{"formula": "tetragonal MoGeO₄", "sg": "I4₁md", "case": "neutral germanium on the molybdenum site (Ge_Mo), 24-atom cell, from the pure elements", "xc": "DFT (r2SCAN)", "defect formation energy [eV]": 1.1}
{"formula": "tetragonal AuSnSb₂", "sg": "I-42d", "case": "neutral gold on the antimony site (Au_Sb), 32-atom cell", "xc": "DFT (LDA)", "density of states within about 0.4 eV of the Fermi level [states/eV per atom]": 0.449}
{"formula": "tetragonal Cs₂MoOCl₅(100)", "sg": "I4mm", "case": "7.2 Å film", "xc": "hybrid DFT (HSE06)", "largest spin moment on one atom [μB]": 0.483}
{"formula": "CoIn2O4", "sg": "Fd-3m", "xc": "hybrid DFT (HSE06)", "remark": "doubtful", "calculated widest gap near the Fermi level [eV]": 2.138}
{"formula": "tetragonal SrCu₂O₂", "sg": "I4₁/amd", "lab value": "band gap = 3.3 eV (tetragonal, direct)", "xc": "HISS", "calculated widest gap near the Fermi level [eV]": 3.767, "calculated gap between filled and empty levels [eV]": 3.767}
{"formula": "BaGa2Se4", "sg": "Cccm", "xc": "r2SCAN+D3(BJ)", "hole mass (harmonic mean over directions) [m_e]": 0.700}
{"formula": "La2ZnSi", "sg": "P21/m", "xc": "DFT (r2SCAN)", "energy of formation [eV per atom]": -0.6}
{"formula": "rhombohedral LiSbS₂", "sg": "R-3", "case": "neutral sulfur vacancy (V_S) (6-fold site), 48-atom cell", "xc": "DFT (r2SCAN)", "mean outward shift of the defect site's first shell of neighbours [Å]": 0.114, "largest shift of a host atom [Å]": 0.542}
{"formula": "CsAuH3", "sg": "I4/mmm", "case": "(100) surface, 12.5 Å film", "xc": "BEEF-vdW", "remark": "doubtful: it includes the strain energy of another functional's geometry", "surface energy [J/m²]": 0.2}
{"formula": "HfTaVSi6", "sg": "P2", "case": "Ga substituting for Si (next to 1 Hf, 5 Si, 1 Ta and 3 V), 1 in 24", "xc": "WC", "remark": "doubtful: it includes the strain energy of another functional's geometry", "substitution energy [eV]": 0.5}
{"formula": "orthorhombic SrRuO₃", "sg": "Imma", "xc": "SevenNet-l3i5 (machine-learned potential)", "energy of formation [eV per atom]": -1.8}
{"formula": "tetragonal Sr₂Pd₄P₃Sb", "sg": "P-4m2", "case": "lead on the antimony site (Pb_Sb), 1 in 4", "xc": "rMS-RPBEl", "density of states within about 0.4 eV of the Fermi level [states/eV per atom]": 0.491}
{"formula": "cubic IrGe₂(110)", "sg": "Fm-3m", "case": "4.2 Å film", "xc": "hybrid DFT (HSE06)", "remark": "doubtful", "work function [eV]": 4.7}
{"formula": "Nb4W3", "sg": "R-3m", "xc": "r2SCAN+SOC", "density of states within about 0.4 eV of the Fermi level [states/eV per atom]": 0.845}
{"formula": "orthorhombic Mg₂HgS₃(010)", "sg": "Fdd2", "case": "6.1 Å film", "xc": "SCAN+rVV10", "remark": "doubtful: it includes the strain energy of another functional's geometry", "surface energy [J/m²]": 0.6}
{"formula": "orthorhombic Hf₂Nb₂CN₂(010)", "sg": "Imm2", "case": "6.7 Å film", "xc": "DFT (PBEsol)", "density of states within about 0.2 eV of the Fermi level [states/eV per atom]": 0.528}
{"formula": "orthorhombic Ti₃MoSi₄", "sg": "Pmmm", "case": "tungsten on the molybdenum site (W_Mo), 1 in 4", "xc": "DFT (r2SCAN)", "density of states within about 0.4 eV of the Fermi level [states/eV per atom]": 0.561}
{"formula": "tetragonal BaCu₂GaS₄(100)", "sg": "I-42m", "case": "6.3 Å film", "xc": "r2SCAN+D3(BJ)-ATM+SOC", "work function [eV]": 5.3}
{"formula": "tetragonal Co₂AgCu", "sg": "I4/mmm", "case": "neutral silver vacancy (V_Ag), 36-atom cell", "xc": "r2SCAN+rVV10", "density of states within about 0.4 eV of the Fermi level [states/eV per atom]": 0.598, "spin polarisation near the Fermi level [%]": -54.93, "net spin moment of the cell [μB]": 33.94, "largest spin moment on one atom [μB]": 2.033}
{"formula": "tetragonal GeSiC(100)", "sg": "I4₁md", "case": "10.0 Å film", "xc": "DFT (PBEsol)", "density of states within about 0.2 eV of the Fermi level [states/eV per atom]": 0.269}
{"formula": "tetragonal Ba₂CaAu₃Sn₄", "sg": "P-4m2", "case": "neutral interstitial barium (Baᵢ), 30-atom cell", "xc": "DFT (r2SCAN)", "largest shift of a host atom [Å]": 1.231}
{"formula": "tetragonal Mg₂Pt₄Pd₂B", "sg": "I4/mmm", "xc": "DFT (PBEsol)", "elastic constant C33 [GPa]": 254.7, "elastic constant C44 [GPa]": 62.01, "Poisson's ratio (Hill average)": 0.349, "longitudinal speed of sound in a polycrystal [km/s]": 4.540, "transverse speed of sound in a polycrystal [km/s]": 2.188, "elastic Debye temperature [K]": 300.9}
{"formula": "trigonal Hg₅ZnS₃Se₃", "sg": "P3m1", "case": "chlorine on the sulfur site (Cl_S) (site 3 of 3), 1 in 9", "xc": "DFT (PBEsol)", "remark": "doubtful", "substitution energy [eV]": -0.1}
{"formula": "tetragonal Pd₄Au₄Ag", "sg": "I4/mmm", "xc": "DFT (PBEsol)", "remark": "without LO-TO splitting", "top optical phonon [cm⁻¹]": 182}